Computed values

## bare (10-10) surface of AlN, ordered monolayer of the thiol C10H5F17S (R-SH → RS* + H*, R = 1H,1H,2H,2H-perfluorodecyl, H* on a surface anion)
BEEF-vdW on rev-vdW-DF2 geometries results
remark: this kind of calculation missed its lab check; at one density or more, a packing with broken molecules is lower, so the layer may not last
packing density with the lowest energy per molecule (out of 2.16, 2.59 and 3.24): 3.24 molecules/nm²

## (111) face of bare nickel, ordered monolayer of the amine C6H7N (R-NH2 → RNH2*, R = phenyl)
r2SCAN+rVV10 on rev-vdW-DF2 geometries results
remark: this kind of calculation missed its lab check
packing density with the lowest energy per molecule (out of 3.21, 3.85 and 4.81): 3.21 molecules/nm²

## bare Pt(111), ordered monolayer of the carboxylic acid C5H10O2 (R-COOH → RCOO* + ½ H2, R = butyl)
BEEF-vdW on rev-vdW-DF2 geometries results
remark: this kind of calculation missed its lab check
packing density with the lowest energy per molecule (out of 3.75, 4.28 and 5): 4.28 molecules/nm²